| compound | case | functional | remark | intensity-weighted mean harmonic frequency [cm⁻¹] | anharmonic frequency (Morse estimate) [cm⁻¹] | harmonic frequency with H replaced by D [cm⁻¹] |
|---|---|---|---|---|---|---|
| pristine Mo(110) | band of the antisymmetric C-H stretch of CH3 bonded to Al (2 modes per cell) at the reacting site after the step AlMe3 → AlMe2* + Me*, 1.1 nm² cell | r2SCAN+rVV10 | such values missed their lab check in r2SCAN+rVV10; the product may have lower forms | 3094 | 2966 | 2288 |